| compound | symmetry | system | theory | remark | result |
|---|---|---|---|---|---|
| K2Cu2SSe | Amm2 | - | HISS+SOC | - | calculated direct band gap 3.039 eV |
| Fr2AgYBr2Cl4 | I4/mmm | - | GGA-PBEsol | - | ΔEf -1.8 eV atom⁻¹ |
| Al2ZnMo | I4/mmm | - | rSCAN | - | D(E) averaged from about 0.2 eV below to about 0.2 eV above EF 0.073 states/eV per atom |
| NbCrC2 | Pmm2 | - | HSE | - | cell volume per atom 10 Å3/atom |
| PbHgAu2Te4 | I-42m | - | OFR2 | - | cell volume per atom 33 Å3/atom |
| MgFePt2 | P4/mmm | -0.5% biaxial strain in the (001) plane | EAM (force field) | doubtful: it relaxed to a cell whose proportions differ from the given one's by over 8% | lowest optical phonon frequency at Γ (imaginary shown as negative) 68.24 1/cm |
| NbSn2PtSe8 | P2/m | on the lattice of NbSn2PtS8 | HSE12s | - | D(E) averaged from about 0.4 eV below to about 0.4 eV above EF 0.229 states/eV per atom |
| PtCu3 | Pm-3m | +1% uniaxial strain along [110] | BLYP | - | D(E) averaged from about 0.2 eV below to about 0.2 eV above EF 0.426 states/eV per atom; average Fermi velocity 6.197 10⁵ m/s; energy relative to the unstrained structure 0.326 meV/atom; uniaxial stress (tension positive) 0.989 GPa |
| AuSrSi3 | Fmm2 | - | optPBE-vdW | - | D(E) averaged from about 0.4 eV below to about 0.4 eV above EF 0.273 states/eV per atom |
| CdZn3Be2Se2Te4 | C2 | -2% uniaxial strain along [100] | HSE | - | lowest optical phonon frequency at Γ (imaginary shown as negative) 46.79 1/cm |
| VWTa4 | P4/mmm | - | PBEsol+DMFT | - | maximum dynamically screened moment of a d shell in the paramagnetic state 0.504 Bohr magnetons; largest instantaneous d-shell magnetic moment 1.906 Bohr magnetons; m*/m_band 1.148 |
| BiNa2K | Fm-3m | - | GGA-PBEsol | - | speed of sound (longitudinal, polycrystalline) 2.910 km/s; transverse sound velocity vt of the polycrystalline aggregate 1.730 km/s; elastic Debye temperature θD 183.3 K |
| Mg5S3SeTe | Imm2 | - | r²SCAN | - | density 2.779 g cm⁻³; mean nearest-neighbour distance 2.513 angstrom; unit-cell parameter a 4.176 angstrom; b-axis lattice constant 4.176 angstrom; c-axis length 29.07 angstrom; mean Mg-site bond distance (CN = 4) 2.548 angstrom |
| KPS2 | P-3m1 | - | LDA | without LO-TO splitting | highest Γ-point phonon frequency 372 1/cm |
| Si2N2O | Cmc21 | - | M11 | - | calculated direct band gap 11.42 eV |
| Zn2Hg2Se3Te | P-4m2 | - | Stillinger-Weber (force field) | - | cell volume per atom 26 Å3/atom |
| kesterite copper zinc germanium sulfide | I-4 | +1.5% biaxial strain in the (110) plane | GGA-PBEsol | - | cell volume per atom 19 Å3/atom |
| ordered Mg0.5Zn0.5O | C222 | - | PET-MAD-S 1.6 (machine-learned potential) | - | cell volume per atom 12 Å3/atom |
| calcium hafnate | Cmcm | - | GGA-PBEsol | - | Γ-point frequency of the computational cell's topmost phonon branch 729.9 1/cm |
| InGa4P3Sb2 | R3m | +3% biaxial strain in the (0001) plane, other dimensions held | PET-OMAD-S+D3(BJ) (machine-learned potential) | - | lowest optical phonon frequency at Γ (imaginary shown as negative) 34.33 1/cm |
| ordered Ti1.5Hf0.5Cu | P4/mmm | - | optPBE-vdW | - | total magnetic moment per atom 0.2 μ_B/atom |
| MoTi3C3N | Amm2 | - | HSE | doubtful: it includes the strain energy of another functional's geometry | ΔEf -1.0 eV atom⁻¹ |
| silver phosphate | P-3m1 | +0.5% uniaxial strain along [11-20] | GGA-PBEsol | without LO-TO splitting | highest Γ-point phonon frequency 974 1/cm |
| AuB4 | R-3m | - | GGA-PBEsol | doubtful: the cell is unstable against strain in DFT | elastic modulus C11 331.0 GPa; elastic modulus C12 165.5 GPa; elastic modulus C13 185.0 GPa; elastic modulus C33 298.0 GPa; elastic modulus C44 -129.6 GPa |
| zirconium ditelluride | R-3m | at 4.5 GPa | LDA | - | lowest optical phonon frequency at Γ (imaginary shown as negative) 103.2 1/cm |
| Ga4AlP2As3 | R3m | - | GGA-PBEsol | - | cell volume per atom 22 Å3/atom |
| CuRh2Ge | P4/mmm | - | HSE | - | cell volume per atom 13 Å3/atom |
| GaAgSc2 | Fm-3m | - | LDA | - | lowest optical phonon frequency at Γ (imaginary shown as negative) 87.25 1/cm |
| TaKP2 | I-42d | - | GGA-PBEsol | - | lowest optical phonon frequency at Γ (imaginary shown as negative) 24.35 1/cm |
| Ga2In2As3P | C2 | - | r²SCAN+D3(BJ) | - | mixing enthalpy with respect to I-42d InGaP2 and I-42d InGaAs2 2.899 meV/atom |
| PtHfSSe3 | P3m1 | - | rVV10 | - | elastic modulus C33 36.86 GPa; elastic modulus C44 12.47 GPa; Poisson's ratio from the Hill-averaged bulk and shear moduli 0.251 |
| Bi3LaSc4O12 | P1 | - | r²SCAN | - | ΔEf -2.9 eV atom⁻¹ |